Simulation summary

Pb2SiGeO8 (Pm) by HSE06 (remark: doubtful: it includes the strain energy of another functional's geometry) → energy of mixing ΔE<sub>mix</sub> (reference states: PbSiO<sub>4</sub> and PbGeO<sub>4</sub>, both in space group Pmn21) 2.761 meV per atom